At the hybrid DFT (HSE06) level, monoclinic praseodymium orthoniobate (remark: 4f levels left out) shows a calculated min. direct gap of 5.38 eV.